- Li4Ba (P63/mmc): r2SCAN electron-phonon coupling strength 0.31, proportion of the total e-ph coupling strength λ carried by the three lowest-lying branches 12 %, critical temperature for superconductivity 0.00 K, T_c (anisotropic) 0.00 K, phonon-enhanced Sommerfeld coefficient 9.1 mJ/(K² mol of formula units), density of states at the Fermi level for both spins 0.59 per eV per atom